Computed values

Task: estimate the DFT (r2SCAN) result for the hexagonal La₃AgSnS₇(11-22) surface in P6₃.
Answer: E_surf 0.68 J/m²

Task: estimate the r²SCAN+rVV10 result for rhombohedral LaSCl in R-3m.
Answer: shear modulus of elasticity 11 GPa and modulus of elasticity 29 GPa

Q: What does DFT (r2SCAN) give for orthorhombic SrBiZnVO₆ in Pnma?
A: The bulk modulus K is 68 GPa.

Task: estimate the DFT (r2SCAN) result for cubic Y₂Po₂O₇ in Fd-3m.
Answer: formation energy -2.27 eV atom⁻¹

Task: estimate the r²SCAN+rVV10 result for orthorhombic ordered Ga₀.₅Al₀.₅Sb₀.₅As₀.₅ in I2₁2₁2₁.
Answer: shear modulus of elasticity 39 GPa and modulus of elasticity 98 GPa

Q: What does r²SCAN+rVV10 give for rhombohedral Hf₁₆Ta₄TlC₁₆Sb₈ in R3m?
A: The elongation of the Wulff shape is 1, the particle flatness (Wulff model) is 7.81, the area fraction of the dominant facet family in the Wulff shape is 77 %, the area-weighted mean surface energy from the Wulff construction is 0.45 J/m², the formation energy at a particle size of 5 nm is -0.727 eV atom⁻¹ and the Wulff shape sphericity Ψ is 0.48.

Q: What does hybrid DFT (HSE06) give for KAgSc2V4O14 in P2?
A: The calculated bandgap energy is 3.60 eV.

Q: What does DFT (r2SCAN) give for cubic BaIn₂O₄ in Fd-3m?
A: The bulk modulus K is 121 GPa.

Task: estimate the RPBE result for the hexagonal KRh₃O₆(0001) surface in P-6m2 (slab: large) (remark: relaxed again to a volume 8% larger than its try's).
Answer: E_ads(O) from RPBE 3.36 eV, E_ads of OOH (RPBE) 4.53 eV and RPBE adsorption energy of O relative to that of OOH -1.17 eV

Task: estimate the DFT (r2SCAN) result for the δ2-MoN(10-10) surface.
Answer: E_surf 2.01 J/m²

Q: What does HSEsol give for Cs5AsS4F2 in Cm?
A: The formation energy is -1.54 eV atom⁻¹.

Task: estimate the DFT (r2SCAN) result for NbSi in Pnma.
Answer: calculated bandgap energy 0.00 eV

Task: estimate the DFT (r2SCAN) result for cubic Hf₂Ti₆C₃N₄ in P4₃32.
Answer: shear modulus of elasticity 162 GPa and modulus of elasticity 394 GPa

Task: estimate the hybrid DFT (HSE06) result for Li5AgMo2Te3Se4 in P312.
Answer: calculated direct band gap 1.05 eV

Q: What does HSE06 with spin-orbit coupling give for rhombohedral Zn₃BePoTe₃ in R3m?
A: The difference between the direct and fundamental band gaps (HSE06+SOC) is 0.00 eV and the HSE06 energy gap without minus with spin-orbit interaction is 0.79 eV.

Task: estimate the DFT (r2SCAN) result for MgZn4S5 in Imm2.
Answer: mass density 3.82 g/cm3, energy relative to the most stable decomposition products 34 meV/atom and E_coh 3.32 eV atom⁻¹

Q: What does DFT (r2SCAN) give for the orthorhombic LiZn₃GaO₅(120) surface in Pna2₁?
A: The E_surf is 1.06 J/m².

Q: What does the RPA on formation and cohesion (on r²SCAN's orbitals) give for tetragonal B₂AsP in I-42d?
A: The energy of formation from the elements within the RPA is -0.33 eV atom⁻¹ and the RPA atomization energy per atom is 4.67 eV atom⁻¹.

Q: What does RPBE give for the cubic Li₂PdAl(110) surface in F-43m?
A: The E_ads of CO (RPBE) is -0.76 eV.

Q: What does DFT (r2SCAN) give for monoclinic Mg₂Ti₃Pt₂₃ in P2/m?
A: The net magnetic moment μ is 0.00 μ_B/atom.

Task: estimate the DFT (r2SCAN) result for orthorhombic Ca₂Rh₂In in Immm.
Answer: formation energy -0.58 eV atom⁻¹

Task: estimate the hybrid DFT (HSE06) result for monoclinic Zn₃Ta₂O₈ in C2/c.
Answer: formation energy -2.32 eV atom⁻¹

Q: What does DFT (r2SCAN) give for a neutral Ti-site vacancy (VTi) in monoclinic Zn₄TiMo₃O₁₂ in Cm?
A: The total magnetic moment difference (cell with one vacancy minus perfect cell) is 2 Bohr magnetons.

Q: What does DFT (r2SCAN) give for Ta2WZn2 in I4/mmm?
A: The net magnetic moment μ is 0.00 μ_B/atom.

Task: estimate the r²SCAN+rVV10 result for trigonal Ti₂In₂O in P-3m1.
Answer: net magnetic moment μ 0.00 μ_B/atom

Task: estimate the r²SCAN+rVV10 result for the monoclinic Mg₃₀SiTe₃₂(111) surface in Cm.
Answer: E_surf 0.47 J/m²

Q: What does DFT (r2SCAN) give for the rhombohedral MgSnF₆(01-12) surface in R-3?
A: The adsorption energy of CO calculated with this run's functional is -0.39 eV.

Task: estimate the r²SCAN+rVV10 result for orthorhombic Na₂Pd₂In in Immm.
Answer: volume 21.3 Å³/atom

Task: estimate the r²SCAN+U result for monoclinic LuBi₃O₆ in Cm.
Answer: bulk modulus K 59 GPa

Q: What does the study of adsorption in HSE06+D4 (starting from r²SCAN's structures) give for the rhombohedral YHfPd₆(0001) surface in R-3m?
A: The E_ads(O) from HSE06+D4 is 0.57 eV.

Q: What does DFT (r2SCAN) give for tetragonal ZrGaAl₂ in P4/mmm?
A: The volume is 17.0 Å³/atom.

Task: estimate the r²SCAN+rVV10 result for SbTe2F6 in P-1.
Answer: formation energy E_f of the most favorable swap defect between two different elements 3.17 eV